r²SCAN predicts that Mn5PdPt4 (space group C2/m) has a bulk modulus of 174 GPa.

r²SCAN predicts that Nb4VN6 (space group P-6c2) has a formation energy of -1.3 eV/atom.

r2SCAN+rVV10 predicts that Fe8Ge (space group R-3) has a formation energy of -0.1 eV/atom.

r²SCAN gives CrRu2Rh2 (space group Cmcm) a bulk modulus of 252 GPa.

r2SCAN+DMFT at 600 K with a fixed double counting predicts that Cs3PdPb4 (space group Pmmn) has a magnetic ions' share of the states at the poorer edge of the gap by DMFT, taken as 0 if there is no gap or a wide band sets it of 0.00 %.

r²SCAN predicts that CaLaCo2N2 (space group P-4m2) has a density of 5.75 g/cm³, an energy above competing phases of 103 meV/atom, a cohesive energy of 4.94 eV/atom and a states at Fermi level of 0.51 per eV per atom.

r2SCAN+rVV10 gives BaAgCuGeSe4 (space group I-4) a volume of 25 Å³/atom.

r2SCAN+U predicts that Re2TcO6 (space group P-31m) has a gain of a spin spiral over the lowest collinear order of 0.0 meV per magnetic atom, a twist of the spin spiral of 0 ° per nm, an angle from collinear of the spiral's nearest spins that turn of 0.00 ° and a share of a twist's cost that competing couplings take away of 100 %.

r²SCAN predicts that YIn3N4 (space group Pnma) has a density of 6.21 g/cm³ and a cohesive energy of 4.28 eV/atom.

LAK gives chalcopyrite-type BeSiP2 a formation energy of -0.5 eV/atom.

harmonic phonons (r2SCAN, with PBEsol+U's Born charges) gives ThVO4 (space group I41/amd) a lowest optical phonon at Γ (negative if imaginary) by r2SCAN of 46 cm⁻¹, a highest phonon at Γ without the LO shift by r2SCAN of 822 cm⁻¹, a lowest phonon among the waves that double the cell (negative if imaginary) by r2SCAN of 42 cm⁻¹, a most imaginary phonon (negative, or 0 if there is none) by r2SCAN of 0 cm⁻¹, a top of the phonon spectrum by r2SCAN of 866 cm⁻¹ and a mean phonon frequency by r2SCAN of 340 cm⁻¹.

r2SCAN+rVV10 predicts that SO (space group P212121) has a magnetic moment of 0.0 μB/atom.

r²SCAN predicts that Ba3Sb2P4 (space group P21/c) has a magnetic moment of 0.0 μB/atom.

r²SCAN predicts that BaHfWO6 (space group P-1) has a volume of 15 Å³/atom.

AFQMC on cohesion (with the RPA's size correction) gives CuGaAlPN4 (space group I-4) a cohesive energy by AFQMC of 4.83 eV per atom and a share of the cohesive energy that comes from correlation of 47 %.

HSE predicts that AgCu2AsS4 (space group I-4) has a calculated least direct gap of 0.87 eV.

r²SCAN predicts that Re5B7 (space group P63/mmc) has a volume of 10 Å³/atom.

As measured, MgS (Fm-3m) has a cohesive energy of 185 kcal/mol (six-coordinate structure). diffusion Monte Carlo on cohesion (with LDA's fixed nodes) gives NiAs-type MgS a cohesive energy by diffusion Monte Carlo of 3.90 eV per atom.

r²SCAN predicts that Co3Tl4In3 (space group Im-3m) has a magnetic moment of 0.0 μB/atom.

r2SCAN+rVV10 predicts that BiSb2Se5 (space group C2/m) has a volume of 28 Å³/atom.

r²SCAN predicts that SrInRuO5 (space group C2/c) has a calculated band gap of 1.2 eV.

r²SCAN predicts that YNi2Al2Si (space group P6/mmm) has a formation energy of -0.7 eV/atom.

r²SCAN gives Ca2ZrCrC2N2 (space group P63/mmc) a formation energy of -0.9 eV/atom.

r²SCAN gives Co2IrSn (space group I4/mmm) a largest atomic moment of 1.87 μB, a magnetisation of 0.00 T, a size of the spin polarisation at Fermi level of 0.00 % and a lead of parallel spins over the best other order of -45 meV per magnetic atom.